First-principles data

| compound | space group | case | functional | distance between the Sn-O neighbours that the load stretches most (at 12.5% tensile strain) [Å] | distance between the Sn-O neighbours that the load stretches most (at 15% tensile strain) [Å] | distance between the Sn-O neighbours that the load stretches most (at 17.5% tensile strain) [Å] | distance between the Sn-O neighbours that the load stretches most (at 20% tensile strain) [Å] |
|---|---|---|---|---|---|---|---|
| SnO2 | P42/mnm | rutile-type structure, in tension along [001], other stresses relaxed | DFT (r2SCAN) | 2.186 | 2.214 | 2.242 | 2.272 |